{"formula": "F on O's site in amorphous In-Zn oxide (In:Zn = 2:1)", "xc": "HSE06 (relaxed in HSE06)", "remark": "a learned potential made the glass; not checked against measurements; the sites that gave a value needn't be typical; some of the neutral vacancies are shallow in r2SCAN, and may ionise in a larger cell", "standard deviation over sites of the Fermi level, counted upwards from the conduction band minimum, at which the ion takes two electrons and parts into a neutral O vacancy and a distant ion (charge +1) [eV]": 0.27}
{"formula": "F_O in amorphous In-Ga-Zn-O (In:Ga:Zn = 2:1:3)", "xc": "HISS", "remark": "a learned potential made the glass; not checked against measurements; some of the neutral vacancies are shallow in r2SCAN, and may ionise in a larger cell", "standard deviation over sites of the Fermi level, counted upwards from the conduction band minimum, at which the ion takes two electrons and parts into a neutral O vacancy and a distant ion (charge +1) [eV]": 0.31}
{"formula": "Cl-for-O substitution in amorphous Ga-Zn oxide with 1 Ga to every 1 Zn", "xc": "HSE06 hybrid DFT", "remark": "a learned potential made the glass; not checked against measurements", "standard deviation over sites of the Fermi level, counted upwards from the conduction band minimum, at which the ion takes two electrons and parts into a neutral O vacancy and a distant ion (charge +1) [eV]": 0.38}